DFT results

| compound | space group | theory | net magnetic moment μ [μB/atom] |
|---|---|---|---|
| Ac3O3(BO3) | Cmc2_1 | r²SCAN | 0.0 |